1. CH2CHCH adsorbed on Al-terminated NiAl(100): rev-vdW-DF2 shortest interfacial C–Al bond, adsorbate C to surface Al 1.99 Å, largest C-H bond length inside the adsorbate 1.11 Å, intramolecular C–C bond length of the adsorbed species 1.54 Å
2. Al(CH3CH(CH2)CH3)3F on an Al-terminated D0₂₃-ZrAl3(110) slab: rev-vdW-DF2 shortest interfacial C–Al bond, adsorbate C to surface Al 2.48 Å, shortest interfacial F–Al bond, adsorbate F to surface Al 1.81 Å, largest Al-C bond length inside the adsorbate 2.06 Å, d_max(C-C) within the adsorbate 1.54 Å, aluminum–fluorine bond length in the adsorbate 1.88 Å